Computed values

Q: What does PET-OMat-S (machine-learned potential) give for the Fe-Ni compound Fe3Ni5 (space group Pmm2) (biaxially strained by -0.5% in the (001) plane)?
A: The strain energy per atom is 0.605 meV/atom and the average in-plane stress (tensile positive) is -1.760 GPa.